{"formula": "zinc-blende GaN doped with 6.25% Be on the cation sublattice and compensated by 2.08% vacancies on the N sublattice", "case": "stress-free, Ga₄₅Be₃N₄₇ SQS supercell, one configuration", "xc": "r2SCAN+rVV10", "remark": "the same calculation in HSE06 missed its lab check", "calculated band-gap energy (counting any defect levels) [eV]": 1.47}
{"formula": "wurtzite AlN with Mg on 16.7% of the cation sites and Hf on 16.7% of the cation sites", "case": "(0001) film at 0% biaxial strain, one quasi-random Al32Mg8Hf8N48 cell", "xc": "r2SCAN meta-GGA", "remark": "the same calculation in HSE06 missed its lab check", "calculated band-gap energy (counting any defect levels) [eV]": 2.68}
{"formula": "cation-deficient rocksalt AlN with 12.5% Ge and 4.17% compensating vacancies on the cation sublattice", "case": "stress-free, Al₄₀Ge₆N₄₈ SQS supercell, one configuration", "xc": "DFT (PBEsol)", "remark": "the same calculation in HSE06 missed its lab check", "calculated band-gap energy (counting any defect levels) [eV]": 2.52}
{"formula": "scandium-doped HfO₂, monoclinic P21/c polymorph, 6.25% cation-site substitution, 1.56% of O sites vacant as compensation", "case": "in-plane lattice fixed to the polar phase's (001) plane at +3% biaxial strain, most stable orientation of this phase, one Hf₃₀Sc₂O₆₃ special quasirandom structure", "xc": "HSE06 on r2SCAN+rVV10 geometries", "remark": "not checked against measurements", "calculated band-gap energy (counting any defect levels) [eV]": 5.23}